First-principles data

cubic double perovskite strontium aluminum niobate, Se replacing Nb (SeNb), 1 in 4 by DFT (r2SCAN) → a 7.763 Å, mean distance between the dopant and its 6 nearest neighbours 1.926 Å, relative variation of the volume per atom -0.935 %
Ba<sub>2</sub>Pd<sub>4</sub>AuGe<sub>3</sub> (barium palladium gold germanide) (P-4m2), Zn replacing Au (ZnAu), 1 in 4 by DFT (r2SCAN) → a 4.563 Å, length of lattice vector c 10.24 Å, mean distance between the dopant and its 4 nearest neighbours 2.561 Å, relative variation of the volume per atom -0.521 %
Y-Ag compound Y<sub>5</sub>Ag (P4/mmm) by DFT (r2SCAN) → a 3.580 Å, length of lattice vector c 14.19 Å
wurtzite CdTe (P63mc), Zr substituting for Cd, 1 in 18 by DFT (r2SCAN) → a 4.646 Å, length of lattice vector c 7.614 Å, mean distance between the dopant and its 4 nearest neighbours 2.870 Å, relative variation of the volume per atom 0.869 %
MgCoCrS<sub>4</sub> (magnesium cobalt chromium sulfide) (Imma), vanadium replacing Cr, 1 in 4 by DFT (r2SCAN) → a 7.034 Å, b lattice parameter 7.035 Å, length of lattice vector c 10.06 Å, mean distance between the dopant and its 6 nearest neighbours 2.430 Å, relative variation of the volume per atom 0.317 %
Ca5Ag2Al (Fmmm), Ge substituting for Al, 1 in 4 by DFT (r2SCAN) → a 11.26 Å, b lattice parameter 11.29 Å, length of lattice vector c 14.87 Å, mean distance between the dopant and its 10 nearest neighbours 3.375 Å, relative variation of the volume per atom -1.008 %
Heusler Co2MnGa (Fm-3m), As substituting for Mn, 25% As by DFT (PBEsol) → a 5.664 Å, mean distance between the dopant and its 8 nearest neighbours 2.419 Å, relative variation of the volume per atom 1.667 %
Zr<sub>2</sub>Nb<sub>2</sub>CN (P4mm), Hf replacing Zr (HfZr) (next to 1 N), 25% Hf by DFT (r2SCAN) → a 3.149 Å, length of lattice vector c 9.121 Å, mean distance between the dopant and the closest atom 2.236 Å, relative variation of the volume per atom -0.527 %
Ta-W compound Ta<sub>6</sub>W (C2/m) by DFT (r2SCAN) → a 10.42 Å, b lattice parameter 3.267 Å, length of lattice vector c 7.382 Å, crystal density 16.95 g/cc, ⟨d<sub>NN</sub>⟩ 2.801 Å, interaxial angle β in the conventional cell 98.20 °
Y<sub>5</sub>ZrN<sub>6</sub> (yttrium zirconium nitride) (C2/m) by DFT (r2SCAN) → a 5.917 Å, b lattice parameter 10.25 Å, length of lattice vector c 5.915 Å
Pt<sub>2</sub>TiPdSiGe (P4mm) by DFT (r2SCAN) → a 3.841 Å, length of lattice vector c 6.364 Å, crystal density 11.41 g/cc, ⟨d<sub>NN</sub>⟩ 2.464 Å, average Pd nearest-neighbor distance 2.387 Å, average Ti nearest-neighbor distance 2.499 Å
orthorhombic molybdenum(VI) oxide, Ge replacing O (GeO) (site 1 of 3), 4.17% Ge by r2SCAN+rVV10 → a 13.76 Å, b lattice parameter 3.680 Å, length of lattice vector c 3.996 Å, mean distance between the dopant and the closest atom 1.860 Å, relative variation of the volume per atom 2.279 %
B11 TiAg (P4/nmm), Au replacing Ti (AuTi), 1 in 16 by DFT (r2SCAN) → a 2.878 Å, length of lattice vector c 8.270 Å, mean distance between the dopant and its 12 nearest neighbours 2.874 Å, relative variation of the volume per atom -0.070 %
Cr-Ir compound CrIr<sub>7</sub> (Fm-3m) by DFT (r2SCAN) → a 7.660 Å
WRu<sub>2</sub>Si (tungsten ruthenium silicide), (110) surface slab, about 8 Å thick (on the ordered crystal's own axes) by DFT (PBEsol) → a 4.026 Å, b lattice parameter 6.584 Å, ⟨d<sub>NN</sub>⟩ 2.490 Å, distance between the outermost atomic planes 6.419 Å
Pb<sub>3</sub>SnS<sub>2</sub>Se<sub>2</sub> (P-1), Bi replacing Pb (BiPb) (next to 4 S and 2 Se), 1 in 12 by DFT (r2SCAN) → a 4.250 Å, b lattice parameter 7.414 Å, length of lattice vector c 7.414 Å, mean distance between the dopant and its 6 nearest neighbours 2.909 Å, relative variation of the volume per atom 0.078 %
Co-Ni-Zn compound Co<sub>2</sub>Ni<sub>8</sub>Zn (C2/m) by DFT (r2SCAN) → a 12.64 Å, b lattice parameter 3.518 Å, length of lattice vector c 5.485 Å, crystal density 9.181 g/cc, ⟨d<sub>NN</sub>⟩ 2.440 Å, interaxial angle β in the conventional cell 104.4 °
iridium(III) sulfide (Pbcn), Co replacing Ir (CoIr), 1 in 16 by DFT (r2SCAN) → a 8.488 Å, b lattice parameter 6.011 Å, length of lattice vector c 6.150 Å, mean distance between the dopant and its 6 nearest neighbours 2.327 Å, relative variation of the volume per atom -0.708 %
WC-type molybdenum mononitride (P-6m2), Br replacing N (BrN), 3.7% Br by DFT (r2SCAN) → a 2.886 Å, length of lattice vector c 2.870 Å, mean distance between the dopant and its 6 nearest neighbours 2.431 Å, relative variation of the volume per atom 2.793 %
MgLaPt (P4/nmm) by DFT (r2SCAN) → a 4.254 Å, length of lattice vector c 7.817 Å
titanium disilicide (P3<sub>2</sub>12), As replacing Ti (AsTi), 1 in 9 by DFT (r2SCAN) → a 4.727 Å, length of lattice vector c 6.595 Å, mean distance between the dopant and its 10 nearest neighbours 2.752 Å, relative variation of the volume per atom 2.035 %
MgSn<sub>3</sub>Zn<sub>4</sub>O<sub>8</sub> (magnesium tin zinc oxide) (Pm) by r2SCAN+D3(BJ) → a 6.740 Å, b lattice parameter 4.120 Å, length of lattice vector c 8.951 Å
Nb14MoIn (P4/mmm) by DFT (r2SCAN) → a 6.611 Å, length of lattice vector c 6.612 Å
BeCu<sub>2</sub>SiTe<sub>4</sub> (I-42m), Mn replacing Cu (MnCu), 1 in 8 by DFT (r2SCAN) → a 5.856 Å, length of lattice vector c 11.95 Å, mean distance between the dopant and its 4 nearest neighbours 2.667 Å, relative variation of the volume per atom 1.956 %